We ran PBEsol ΔSCF on r²SCAN+rVV10 geometries on a C atom (in a molecule with no bond to the surface; bonded to 3 H and O) of intact adsorbed SiMe3(OMe) on hydroxylated α-cristobalite SiO2(101) (single silanols, 4.9 OH/nm²) (θ = 0.61 nm⁻²) (remark: its lab check passed, but had no case like this) and found that its core-level C 1s binding energy (from the vacuum level of the adsorbate-free surface, calibrated to one measured line) is 291.96 eV.